First-principles data

Mn3Cr4Fe3CoSi5 (R3m, No. 160) was studied in MACE-MPA-0 (machine-learned potential), where its θD^el equals 548.0 K. Within rVV10, Sn2ZnO3 (Pmn21) is found to have a hole eff. mass (directional harmonic avg.) of 0.592 m0, a G_VRH of 11.16 GPa, a VRH-averaged elastic modulus E of 29.10 GPa and a Poisson's ratio (Voigt–Reuss–Hill average) of 0.304. Within BEEF-vdW, a Lu-for-vanadium substitution (Lu(V)) in wakefieldite (yttrium vanadate) (on 1 of 6 sublattice sites) is found to have a total spin magnetic moment of the cell of 2 μB and a largest local magnetic moment (spin contribution) of 0.416 μB. The (100) surface of URh2Ge2 (P4/nmm) (4.1 Å film) was studied in HSE06 (remark: not the ground state; doubtful), where its work function φ equals 3.76 eV. Within OFR2, the neutral Ni vacancy (V(Ni)) in Mo3Ni (Pm-3n, No. 223) (32 atoms per supercell) is found to have a density of states within about 0.4 eV of the Fermi energy of 1.084 states/eV per atom. Within r2SCAN, the (10-10) surface of PtNi5 (P-3m1) (8.9 Å film) is found to have a density of states within about 0.2 eV of the Fermi energy of 1.004 states/eV per atom, a spin polarization near the Fermi level of -66.66 % and a largest local magnetic moment (spin contribution) of 1.025 μB. Within LDA, hexagonal InGaO3 is found to have a calculated largest Eg near the Fermi energy of 1.452 eV and a calculated energy gap between occupied and unoccupied states of 1.452 eV. Experimentally, InGaO3 (β-Ga2O3 type, C2/m) has a band gap of 3.3 eV (approximate). Within LDA, the neutral As vacancy (V(As)) (site 6 of 7) in InGa6As7 (R3m, No. 160) (42 atoms per supercell) is found to have a calculated energy gap between occupied and unoccupied states of 0.000 eV. Within rVV10, Nb4Te3SeS4 (Pm) is found to have a formation energy of -0.80 eV atom⁻¹. Within PET-MAD-S 1.6 (machine-learned potential), AgCuIn2Te4 (I-42m, No. 121) is found to have an elastic tensor component C44 of 23.01 GPa, a highest Γ-point phonon frequency of the simulation cell of 174.1 cm⁻¹, a Poisson's ratio (Voigt–Reuss–Hill average) of 0.340, a polycrystalline longitudinal sound velocity of 3.315 km s⁻¹, an isotropic aggregate VS of 1.631 km s⁻¹ and a θD^el of 171.6 K. Ta2CoNi5Al4 (I4/mmm, No. 139) was studied in PBEsol, where its energy relative to the composition-weighted average of TaCo3Al2 and TaNi3Al2 in their P4/mmm forms equals 7.939 meV atom⁻¹. Within HSE06, a (10-10)-oriented Mg5Bi surface (P-62m, No. 189) (4.8 Å thick layer) (remark: doubtful) is found to have a density of states within about 0.2 eV of the Fermi energy of 0.557 states/eV per atom. Within r2SCAN, PtCu5 (C2/m) is found to have a density of states within about 0.4 eV of the Fermi energy of 0.330 states/eV per atom. BiSbSi3S9 (P63) was studied in PBEsol, where its me* equals 0.74 m0. As substituting for Ge in Sr2Au4Al3Ge (P-4m2) (1 in 4) was studied in HSE06, where its density of states within about 0.4 eV of the Fermi energy equals 0.357 states/eV per atom. a (100)-oriented WPt3 surface (Pmmn, No. 59) (6.8 Å thick layer) was studied in MS-PBEl (remark: doubtful: it includes the strain energy of another functional's geometry), where its surface energy σ equals 2.09 J m-2.